Calculated properties

* amorphous In-Ga-Zn oxide (In:Ga:Zn = 2:1:2), Ga atom (bonded to 4 O at 1.82 to 1.87 Å), defect-free, quenched sample 2: HSE06 on r2SCAN geometries (remark: such values missed their lab check; a learned potential made the glass) ⁷¹Ga quadrupolar coupling constant C_Q 10.4 MHz